Calculations on the H-O interstitial pair in Cu (Fm-3m) (108-site supercell, pair separation 3.60 Å, 1 common host neighbor, H coordinated by 6 Cu and O by 6 Cu) with DFT (r2SCAN) (remark: not checked against measurements) yield a binding energy (positive if they attract) of -0.066 eV. With HSE06+rVV10 on r2SCAN+rVV10 geometries, we obtain for one Sr atom on free-standing monolayer h-BN with a single B vacancy (remark: the same calculation in r2SCAN+rVV10 missed its lab check) a binding energy (at its deepest site, against the free atom, positive if bound) of 6.76 eV, an energy relative to the free atom (at the transition state for passing through) of -1.96 eV, an energy relative to an adatom on the pristine sheet (at its deepest site) of -6.52 eV and an energy relative to an adatom on the pristine sheet (at the transition state for passing through) of -1.73 eV. With HSE06+rVV10 on r2SCAN+rVV10 geometries, we obtain for one copper atom on free-standing monolayer 1H-WSe2 with a vacancy of one tungsten and three of its selenium neighbours (cut from the upper face) (remark: the same calculation in r2SCAN+rVV10 missed its lab check) a binding energy (at its deepest site, against the free atom, positive if bound) of 3.48 eV, an energy relative to the free atom (at the transition state for passing through) of -3.45 eV, an energy relative to an adatom on the pristine sheet (at its deepest site) of -2.56 eV and an energy relative to an adatom on the pristine sheet (at the transition state for passing through) of -2.53 eV. With HSE06+rVV10 on r2SCAN+rVV10 geometries, we obtain for a single Sr atom on unsupported graphene with a 5-7-7-5 Stone-Wales defect (remark: the same calculation in r2SCAN+rVV10 missed its lab check) a binding energy (at its deepest site, against the free atom, positive if bound) of 2.22 eV, an energy relative to the free atom (at the transition state for passing through) of 8.78 eV, an energy relative to an adatom on the pristine sheet (at its deepest site) of -1.21 eV and an energy relative to an adatom on the pristine sheet (at the transition state for passing through) of 9.80 eV. Calculations on one Ag atom adsorbed on 4% biaxially tensile-strained free-standing pristine monolayer 1H-MoS2 with HSE06+rVV10 on r2SCAN+rVV10 geometries (remark: the same calculation in r2SCAN+rVV10 missed its lab check) yield a binding energy (at its deepest site, against the free atom, positive if bound) of 1.19 eV and an energy relative to the free atom (at the transition state for passing through) of 1.93 eV. Calculations on lone silver adatom on suspended monolayer graphene with a subnanometre one-ring pore (six C atoms removed) whose 6 edge atoms are each capped by one fluorine atom with r2SCAN+rVV10 (remark: this method missed its lab check) yield a binding energy (at its deepest site, against the free atom, positive if bound) of 0.27 eV, an energy relative to the free atom (at the transition state for passing through) of 1.61 eV, an energy relative to bulk Ag (at its deepest site) of 2.89 eV, an energy relative to bulk Ag (at the transition state for passing through) of 4.77 eV, an energy relative to an adatom on the pristine sheet (at its deepest site) of 0.01 eV and an energy relative to an adatom on the pristine sheet (at the transition state for passing through) of 1.88 eV. With RPBE on rescaled r2SCAN geometries, we obtain for a pair of substitutional titanium atoms on the Ir sublattice of Ir (Fm-3m) (108-site supercell, pair separation 2.86 Å, lattice-site separation 2.72 Å, 4 common host neighbors) (remark: the same calculation in r2SCAN missed its lab check on indium's pairs in Cu and Ag; the interaction reaches far, so further shells and periodic images may matter) a binding energy (positive if they attract) of -0.441 eV. With rev-vdW-DF2 on r2SCAN+rVV10 geometries, we obtain for one K atom on free-standing monolayer 1H-MoSe2 with one Se vacancy in the upper face (remark: the same calculation in r2SCAN+rVV10 missed its lab check) a binding energy (at its deepest site, against the free atom, positive if bound) of 2.37 eV, an energy relative to the free atom (at the transition state for passing through) of 5.16 eV, an energy relative to an adatom on the pristine sheet (at its deepest site) of -1.10 eV and an energy relative to an adatom on the pristine sheet (at the transition state for passing through) of 6.43 eV. With RPBE on r2SCAN+rVV10 geometries, we obtain for one Re atom on a free-standing trigonal-prismatic (1H) WS2 monolayer missing one S atom from its upper face (remark: the same calculation in r2SCAN+rVV10 missed its lab check; a second code binds it more weakly) a binding energy (at its deepest site, against the free atom, positive if bound) of 3.52 eV and an energy relative to the free atom (at the transition state for passing through) of 0.51 eV. With PBEsol on rescaled r2SCAN geometries, we obtain for the H_i–H_i defect pair in Al (Fm-3m) (pair at 1.99 Å in a cell of 108 lattice sites, bridged by 2 host atoms, 4 Al in the first shell of each H) (remark: not checked against measurements; takes r2SCAN's k-mesh correction, which is too large for this functional) a binding energy (positive if they attract) of 0.066 eV. Calculations on a single Hf atom on free-standing graphene with a 3-atom vacancy cluster (trivacancy) with rev-vdW-DF2 on r2SCAN+rVV10 geometries (remark: the same calculation in r2SCAN+rVV10 missed its lab check) yield a binding energy (at its deepest site, against the free atom, positive if bound) of 9.04 eV, an energy relative to the free atom (at the transition state for passing through) of -8.97 eV, an energy relative to an adatom on the pristine sheet (at its deepest site) of -7.42 eV and an energy relative to an adatom on the pristine sheet (at the transition state for passing through) of -7.35 eV. Calculations on one Pt atom on free-standing monolayer h-BN with a six-atom hole (one ring) with RPBE on r2SCAN+rVV10 geometries (remark: the same calculation in r2SCAN+rVV10 missed its lab check) yield a binding energy (at its deepest site, against the free atom, positive if bound) of 6.52 eV and an energy relative to an adatom on the pristine sheet (at its deepest site) of -5.49 eV. With rev-vdW-DF2 on r2SCAN+rVV10 geometries, we obtain for one Ta atom on free-standing monolayer 1H-WSe2 with one W vacancy (remark: the same calculation in r2SCAN+rVV10 missed its lab check) a binding energy (at its deepest site, against the free atom, positive if bound) of 14.05 eV and an energy relative to an adatom on the pristine sheet (at its deepest site) of -12.23 eV. With PBEsol on rescaled r2SCAN geometries, we obtain for the Ti_Ru-C_i pair in Ru (P63/mmc) (96-atom host supercell) (remark: not checked against measurements) a binding energy (of the most stable configuration found, positive if they attract) of 0.488 eV. With RPBE on rescaled r2SCAN geometries, we obtain for the Ti_Mo-H_i pair in Mo (Im-3m) (separated by 3.61 Å, 1 host atom adjacent to both, 4 Mo around H, 108-site supercell) (remark: not checked against measurements) a binding energy (positive if they attract) of 0.027 eV. With HSE06+rVV10 on r2SCAN+rVV10 geometries, we obtain for isolated Ta atom on defective free-standing ML 1T-HfS2 (one V_S, upper S sublayer) (remark: the same calculation in r2SCAN+rVV10 missed its lab check) a binding energy (at its deepest site, against the free atom, positive if bound) of 5.96 eV, an energy relative to the free atom (at the transition state for passing through) of -3.04 eV, an energy relative to an adatom on the pristine sheet (at its deepest site) of -0.87 eV and an energy relative to an adatom on the pristine sheet (at the transition state for passing through) of 2.05 eV. With HSE06+rVV10 on r2SCAN+rVV10 geometries, we obtain for isolated Ir atom on substrate-free 1H-MoTe2 single layer with a through-thickness Te divacancy, one Te atom missing from each face at the same lateral site (remark: the same calculation in r2SCAN+rVV10 missed its lab check) a binding energy (at its deepest site, against the free atom, positive if bound) of 6.88 eV, an energy relative to the free atom (at the transition state for passing through) of -6.76 eV, an energy relative to an adatom on the pristine sheet (at its deepest site) of -3.51 eV and an energy relative to an adatom on the pristine sheet (at the transition state for passing through) of -3.39 eV. Calculations on isolated Ir atom on defective free-standing ML 1T-PtS2 (one V_S, upper S sublayer) with rev-vdW-DF2 on r2SCAN+rVV10 geometries (remark: the same calculation in r2SCAN+rVV10 missed its lab check) yield a binding energy (at its deepest site, against the free atom, positive if bound) of 5.37 eV, an energy relative to the free atom (at the transition state for passing through) of -3.32 eV, an energy relative to an adatom on the pristine sheet (at its deepest site) of -1.46 eV and an energy relative to an adatom on the pristine sheet (at the transition state for passing through) of 0.59 eV. Calculations on one Au atom adsorbed on 2% biaxially tensile-strained free-standing pristine monolayer 1H-MoS2 with rev-vdW-DF2 on r2SCAN+rVV10 geometries (remark: the same calculation in r2SCAN+rVV10 missed its lab check) yield a binding energy (at its deepest site, against the free atom, positive if bound) of 0.92 eV and an energy relative to the free atom (at the transition state for passing through) of 3.72 eV. With RPBE on r2SCAN+rVV10 geometries, we obtain for single In atom on suspended single-layer GaS with one V_S in the top face (remark: the same calculation in r2SCAN+rVV10 missed its lab check) a binding energy (at its deepest site, against the free atom, positive if bound) of 1.21 eV, an energy relative to the free atom (at the transition state for passing through) of 1.54 eV, an energy relative to an adatom on the pristine sheet (at its deepest site) of -0.80 eV and an energy relative to an adatom on the pristine sheet (at the transition state for passing through) of 1.95 eV. Calculations on isolated Sb atom on substrate-free single-layer h-BN with a 21.8° misorientation tilt boundary of pentagons and heptagons having homonuclear B-B bonds with rev-vdW-DF2 on r2SCAN+rVV10 geometries (remark: the same calculation in r2SCAN+rVV10 missed its lab check) yield a binding energy (at its deepest site, against the free atom, positive if bound) of 0.53 eV, an energy relative to the free atom (at the transition state for passing through) of 5.38 eV, an energy relative to an adatom on the pristine sheet (at its deepest site) of -0.36 eV and an energy relative to an adatom on the pristine sheet (at the transition state for passing through) of 5.55 eV. Calculations on single Ti adatom on a free-standing pristine InSe monolayer with RPBE on r2SCAN+rVV10 geometries (remark: the same calculation in r2SCAN+rVV10 missed its lab check; a lower state that displaces an atom of the sheet isn't counted) yield a binding energy (at its deepest site, against the free atom, positive if bound) of 2.40 eV. Calculations on the Ti_Al-O_i pair in CuAl2 (I4/mcm) (θ phase structure, 96-site supercell, 3.68 Å apart, sharing 1 host neighbour, O beside 4 Al) with DFT (r2SCAN) (remark: not checked against measurements; the interaction reaches far, so further shells and periodic images may matter) yield a binding energy (positive if they attract) of 0.090 eV. With r2SCAN+rVV10, we obtain for single Ca adatom on a free-standing h-BN monolayer containing a divacancy (remark: this method missed its lab check) a binding energy (at its deepest site, against the free atom, positive if bound) of 6.83 eV, an energy relative to the free atom (at the transition state for passing through) of -4.58 eV, an energy relative to bulk Ca (at its deepest site) of -4.60 eV, an energy relative to bulk Ca (at the transition state for passing through) of -2.34 eV, an energy relative to an adatom on the pristine sheet (at its deepest site) of -6.64 eV and an energy relative to an adatom on the pristine sheet (at the transition state for passing through) of -4.39 eV.